DFT results

- monoclinic C$_{2}$H$_{6}$Hg (space group P2$_{1}$/c, #14), P = 1.5 GPa: HLE17 electron effective mass 0.87 m_e
- cubic Ni$_{3}$FeS$_{4}$ (space group P$\bar{4}$3m, #215), (001) biaxial strain, ε = +3%: MACE-MPA-0 (machine-learned potential) energy relative to the unstrained cell 10.17 meV/atom, mean in-plane stress, positive in tension 3.013 GPa